Computed values

formula & space group & case & method & remark & result \\
\hline
α-quartz O2Si & P3221 & substitutional As on the Si site neighboring substitutional Ga on the Si site, charge +1, spin 1/2, about C1 symmetry, nucleus: Si with 4 O at 1.60 to 1.63 Å, 3.85 Å from the atom with the most spin & PBEsol on HSE06 geometries & HSE06, which gave the structure, may spread the hole too far; the isotropic part lacks core polarization & ²⁹Si isotropic hyperfine coupling constant 4.26 MHz; ²⁹Si anisotropic HFCC A_aniso (A∥ = A_iso + 2A_aniso) -0.35 MHz \\
gaseous Te(OH) & - & name: hydroxotellurium & G0W0@ωB97X-D3(BJ)//ωB97X-D3(BJ) & not checked against measurements & electron binding energy of occupied level 1, numbered downward from the highest with degenerate levels taken together 8.4 eV; electron binding energy of occupied level 2, numbered downward from the highest with degenerate levels taken together 8.7 eV; electron binding energy of occupied level 3, numbered downward from the highest with degenerate levels taken together 9.3 eV; electron binding energy of occupied level 4, numbered downward from the highest with degenerate levels taken together 12.3 eV; electron binding energy of occupied level 5, numbered downward from the highest with degenerate levels taken together 13.1 eV; electron binding energy of occupied level 6, numbered downward from the highest with degenerate levels taken together 16.1 eV \\
SiH(SiH3)F-SiH3 + HO2⁻ reaction in water (Si–Si bond oxidation, silicon cluster model) & - & 3 further explicit waters, etchant at 1 mol/L, multistep oxidation & r²SCAN-D4/SMD//B3LYP-D4 & this method missed its lab check; another of the molecules may react from a side branch more easily & ΔG‡(25 °C, largest rise from reactants or any earlier minimum) 20.5 kJ/mol; per-bond log10 TST rate (rate in s⁻¹) for 1 M etchant at T = 25 °C 9.2 \\
one N2 molecule on free-standing graphene with a divacancy & - & at the transition state for passing through & r²SCAN+rVV10 & bonds of the sheet break open; the gas bonds to the opening on its way, and may stay there; the molecule splits and forms again on the way; the molecule can also react with the sheet & pore expansion (mean in-plane displacement of the nearest atoms away from the guest) 0.27 angstrom; maximum displacement d_max of any atom in the sheet 0.46 angstrom; sheet distortion energy ΔE_dist 1.27 eV; total spin moment M_s 0.00 μB; largest absolute site moment pointing against the main moment, in its PAW sphere 0.44 μB; magnitude of the largest atomic moment in its PAW sphere 0.45 μB \\
indium phosphide (InP) & - & substitutional Sn on the In site neighboring a vacancy on the P sublattice, charge +1, spin 1/2, about Cs symmetry & PBEsol on HSE06 geometries & this charge is never the stable one & summed spin population Σρ(In) 0.48 electrons; summed spin population Σρ(P) 0.42 electrons; summed spin population Σρ(Sn) 0.11 electrons \\
the reaction MoCl4* → MoCl3* + Cl* on Mo(321) precovered with 7.2 Cl per nm² & - & 1.11 nm² cell & harmonic transition-state theory on rev-vdW-DF2 & this method missed its lab check on clean surfaces' barriers; the saddle has no imaginary mode on a rigid slab; the layer rearranges into a higher form than its reference, and a lower one may exist; the saddle is mainly another motion than the bond's breaking; may be too fast, as any rise to the separated fragments isn't counted & decadic logarithm of the reactive sticking coefficient at 300 °C in the absence of blocking by the layer 0.0 \\
the Σ5 (210)[001] symmetric tilt grain boundary in CsCl-type NiAl & - & pulled along its normal at 0 K with the lateral lattice held, 88-site bicrystal 5.7 Å across at its narrowest with boundaries 14 Å apart, 450 eV cutoff, strain counted from the clean bicrystal's length & r2SCAN & not fully relaxed & centre-to-nearest-nucleus radius of the biggest void at 21% elongation 3.2 angstrom; maximum interatomic lateral slip at 21% strain 2.7 angstrom \\
sinoite (N2OSi2) & - & substitutional Mn on the Si site, charge -1, spin 2, about C1 symmetry, nucleus: Mn with 1 O at 1.81 Å and 3 N at 1.87 to 1.96 Å, part of the defect and with the most spin & r²SCAN on HSE06 geometries & transition-metal guests' couplings missed their lab check; the orbital term is left out, and may be large & ⁵⁵Mn isotropic hyperfine coupling constant -84.8 MHz; dipolar part T of the ⁵⁵Mn hyperfine interaction (A∥ = a_iso + 2T) -22.5 MHz \\
Si(OSiH3)(SiH3)2-H + H2O (aq, H3PO4-assisted), Si-H bond cleavage (native oxide of Si cluster) & - & 3 further explicit waters, etchant at 1 mol/L, associative path & LC-ωPBE-D3(BJ)/SMD//B3LYP-D4 & this method missed its lab check; the change with temperature is unreliable & per-bond log10 TST rate (rate in s⁻¹) for 1 M etchant at T = 80 °C -3.3; per-bond log10 TST rate (rate in s⁻¹) for 1 M etchant at T = 160 °C -2.3 \\
bare Co(0001) surface & - & reaction AlCl3 → AlCl2* + Cl* (dissociative adsorption), 0.84 nm² cell & rev-vdW-DF2//r²SCAN+rVV10 & not checked against measurements; other bonds change too & overall reaction energy, from the separated reactants to the product -2.19 eV \\
aluminum nitride (AlN) & - & substitutional Pt on the Al site, charge +2, spin 1/2, about Cs symmetry & DD-PBE0 on HSE06 geometries & - & summed spin population Σρ(Al) 0.05 electrons; summed spin population Σρ(N) 0.55 electrons; summed spin population Σρ(Pt) 0.41 electrons \\
bare Cu(111) surface & - & C atom (bonded to 3 H and C; 2.8 Å above the adsorbate-free surface's top heavy atom) of intact adsorbed dicobalt hexacarbonyl tert-butylacetylene, coverage 0.67 per nm² & RPBE ΔSCF on r²SCAN+rVV10 geometries & its lab check passed, but had no case like this; partly dissociated, with a bond stretched by over 18% & C 1s core-level binding energy relative to E_F (calibrated against one experimental peak) 283.94 eV \\
amorphous gallium zinc oxide with an atomic Ga:Zn ratio of 5:1 & - & H atom (no metal; nearest O at 2.62 and 2.70 Å; H at 0.746 Å) at an O vacancy with two H 2.3 and 2.4 Å away (charge +1; as H2; the missing O was bonded to 3 Ga; the metals nearest to the vacant site are Ga at 1.7 Å, Ga at 2.6 Å, Ga at 2.8 Å, Ga at 2.9 Å and Ga at 3.4 Å) & r2SCAN & not checked against measurements; a learned potential made the glass; this form is never the stable one in HSE06 & isotropic hyperfine constant A_iso of ¹H 12 MHz; smallest-magnitude principal value of the ¹H hyperfine tensor 10.1 MHz; middle eigenvalue of the ¹H hyperfine matrix (ordered by magnitude) 10.8 MHz; principal ¹H hyperfine coupling constant of greatest magnitude 15.0 MHz \\
O at the coincidence-site interface formed by joining Cu(111) to W(110) & - & one solute atom per 1.11 nm², matched at 10:8 surface cells, rotated by 5.3°, W strained by -0.3% and -2.3% & RPBE & the same calculation in r2SCAN missed its lab check; an idealized interface, with no sites tried inside the W; the conductor would break within itself first & Rice-Wang ΔW_sep per solute, solute retained on the cleaved Cu surface (< 0 embrittling) -0.28 eV \\
alpha-Al2O3 & R-3c & La on Al's site, net spin 2 μB at charge +2 and 1 μB at charge +1 & r2SCAN & one charge would lose its carrier to a band; such energies were too low in their lab check & vertical emission energy for radiative capture of an electron by the defect in charge state +2 6.70 eV; vertical optical ionization energy, hole to the valence band, initial charge state +2 0.45 eV \\
ZrC & Fm-3m & in tension along [100], other stresses relaxed & r2SCAN & past the first instability in r2SCAN & stored elastic energy at 10% elongation 122.0 meV/atom; stored elastic energy at 12.5% elongation 174.8 meV/atom; stored elastic energy at 15% elongation 231.3 meV/atom; stored elastic energy at 17.5% elongation 290.0 meV/atom; stored elastic energy at 20% elongation 349.5 meV/atom; stored elastic energy at 22.5% elongation 409.0 meV/atom \\
PbTiO3(001) thin-film capacitor (polar tetragonal P4mm phase) with O-terminated IrO2(110) electrodes at zero bias (short circuit) & - & 11 cation planes thick, ending in PbO, rutile IrO2 strained to fit the film, single domain & RPBE on r²SCAN+rVV10 geometries & the same calculation in r2SCAN+rVV10 missed its lab check; an electrode reconstructed; an interface reacted; includes any change in the interface's bonding & ΔΦ_B for electrons (P away from electrode − P toward electrode) 0.37 eV \\
a-InGaZnO (In:Ga:Zn = 3:1:2) & - & O atom (bonded to 3 In and 1 Ga; 3.62 Å from the defect) at interstitial H (charge +1; as a hydroxyl; nearest metals Ga at 2.3 Å, In at 2.7 Å, In at 2.7 Å, In at 2.9 Å and In at 2.9 Å) & r2SCAN & not checked against measurements; a learned potential made the glass; includes a lasting rearrangement of the glass; without the cell's charged background, about 0.2 eV higher per unit of positive charge; with the core hole its sign may differ & initial-state O 1s binding energy relative to the average for oxygen in the defect-free film 0.27 eV; O 1s binding energy shift in the initial-state approximation, relative to the same atom without the defect -0.20 eV \\
BN & F-43m & O on N's site next to Si on B's site, charge 0, Cs symmetry & RPBE at r²SCAN's lattice & - & interatomic distance d_O–B from the defect O, averaged over 2 adjacent B atoms 1.439 angstrom; bond length r(Si–O) in the defect centre 1.690 angstrom \\
otherwise hydrogen-covered (11-20) face of 4H-SiC & - & reaction SiH2(g) + CH3* → CH2(SiH3)* (insertion in a surface bond) at a surface Si atom, a neighbouring C bears H, 1.07 nm² cell & HSE06-D3(BJ)//r²SCAN+rVV10 & not checked against measurements & E(TS) − E(adsorbed reactants) 0.80 eV; barrier height measured from the separated reactants 0.27 eV; activation energy of the backward reaction 3.02 eV \\
N/Ti(0001) penetration TS & - & 1.9 N atoms/nm², between its most stable site up to 2.15 Å deep and that 2.15 to 4.3 Å deep & rev-vdW-DF2 & magnetic, but relaxed without spin & frozen-host vibration frequency of the nitrogen atom for the softer of its two modes transverse to the path 427 cm⁻¹; upper transverse-mode frequency of nitrogen in the rigid-lattice approximation 611 cm⁻¹ \\
amorphous Ga2O3 & - & O atom (bonded to 2 Ga; to 3 Ga without the defect; 3.16 Å from the defect) at interstitial H (charge -1; as a hydroxyl; nearest metals Ga at 2.4 Å, Ga at 2.4 Å, Ga at 2.9 Å, Ga at 3.3 Å and Ga at 3.4 Å) & HSE06 on r²SCAN geometries & such values missed their lab check; a learned potential made the glass; metals trap two of the electrons; includes a lasting rearrangement of the glass; the sign means little, as η is near 1 & C_Q (e²qQ/h) of ¹⁷O -5.37 MHz \\
a-InGaZnO (In:Ga:Zn = 3:1:1) & - & O atom (bonded to 2 In, 1 Ga and 1 Zn at 1.86 to 2.22 Å), defect-free, quenched sample 6 & r2SCAN & such values missed their lab check; a learned potential made the glass & C_Q (e²qQ/h) of ¹⁷O -1.96 MHz; η (EFG) 0.31 \\
second saddle point along the aqueous acid-hydrolysis pathway for Si-O bond scission in Si(OSiH3)F2-OSiH3 by H3O⁺ (SiO2 cluster model) & - & 2 further explicit waters, etchant at 1 mol/L, associative path; at this point: H transfer & B3LYP-D4/C-PCM & - & length of the Si–O bond to the leaving group 1.613 angstrom; imaginary frequency magnitude 318 cm⁻¹ \\
zircon (O4SiZr) & - & substitutional Ir on the Si site & r²SCAN with HSE06 band edges & spin-orbit coupling matters here, and is left out; less sure for a partly filled d or f shell; the host's gap may be too narrow & acceptor ionization energy (0/-1) 3.87 eV; (0/-1) level's depth below the conduction band minimum 2.58 eV; (-1/-2) level relative to the valence band maximum 4.55 eV; (-1/-2) level's depth below the conduction band minimum 1.90 eV \\
Al & Fm-3m & kink in the step along [011] on the (100) surface, unreconstructed, from the vicinal (29 -5 3) surface with kinks 11.4 Å apart and terraces 10.3 Å wide & PBEsol & - & kink relaxation energy (unrelaxed minus relaxed) 39 meV; number of extra broken bonds per kink relative to the straight step (3.41 Å cutoff) 1 \\
amorphous indium gallium oxide with an atomic In:Ga ratio of 1:5 & - & H atom (neighbours Ga at 1.55 Å (which has 3 O); nearest O at 2.79 and 2.81 Å) at an O vacancy holding one H (charge +1; as H on metal; the missing O was bonded to 3 Ga; nearest metals Ga at 1.9 Å, Ga at 2.1 Å, Ga at 2.4 Å, Ga at 3.4 Å and Ga at 3.6 Å) & LAK on r²SCAN geometries & such values missed their lab check, which had only other elements; a learned potential made the glass; includes a lasting rearrangement of the glass & electric quadrupole coupling constant C_Q of the ²H nucleus 0.087 MHz; η (EFG) 0.04 \\
fluorine-on-oxygen substitutional defect in amorphous indium-gallium-zinc oxide (In:Ga:Zn molar ratio of 2:3:1) & - & at an O site originally bonded to Ga at 1.84 Å, Ga at 1.87 Å, In at 2.07 Å & DD-PBE0 & a learned potential made the glass; not checked against measurements; one site in one model & Fermi level, counted upwards from the conduction band minimum, at which the ion takes two electrons and parts into a neutral O vacancy and a distant ion (charge +1) -0.30 eV \\
amorphous In-Ga-Zn oxide (In:Ga:Zn = 2:1:2) & - & Zn atom (bonded to 4 O; 3.87 Å from the defect) at interstitial H (charge -1; as H on metal; nearest metals In at 1.8 Å, In at 2.0 Å, Zn at 2.4 Å, Zn at 2.7 Å and In at 3.2 Å) & HSE06 on r²SCAN geometries & such values missed their lab check; a learned potential made the glass; usually not the lowest form at this charge & zinc-67 quadrupolar coupling C_Q -21.8 MHz \\
vacancy-compensated Be-doped Pca2₁ Hf0.5Zr0.5O2, Be on 3.12% of cation sites and vacancies on 1.56% of O sites & - & (001) film at -2% biaxial strain, one quasi-random Zr16Hf15BeO63 cell, uniform polarization reversal with the polar and spacer layers swapping roles & PBEsol & the same calculation in r2SCAN+rVV10 missed its lab check; real films switch at far lower fields & forward-switching intrinsic E_c, from the steepest gradient of the energy–polarization path 10.8 MV/cm; ideal coercive field from the steepest point of the switching energy profile, backward 10.6 MV/cm \\
ruthenium silicide (RuSi) & Pm-3m & Os diffusion via vacancies, starting from Os on Si's site and a vacancy of Si, whose lowest pair has Os moved to Ru's site & r2SCAN & not checked against measurements; may not be converged with the cell's size; the host rearranges differently round the pair and the lone vacancy & vacancy–solute binding energy, positive for attraction 0.55 eV \\
gas-phase ligand exchange ScCp2Cl + Zn(C2H5)2 → Sc(C2H5)Cp2 + Zn(C2H5)Cl & - & - & collision-limit rate theory on PW6B95-D3(BJ)//ωB97X-D3(BJ) & not checked against measurements; no saddle was found, and the real rate may be far lower & decadic logarithm of an upper limit on the reaction rate constant in cm³ per molecule per second at 100 °C in the high-pressure limit -18.5; decadic logarithm of an upper limit on the reaction rate constant in cm³ per molecule per second at 200 °C in the high-pressure limit -16.7; decadic logarithm of an upper limit on the reaction rate constant in cm³ per molecule per second at 300 °C in the high-pressure limit -15.5; decadic logarithm of an upper limit on the reaction rate constant in cm³ per molecule per second at 400 °C in the high-pressure limit -14.7 \\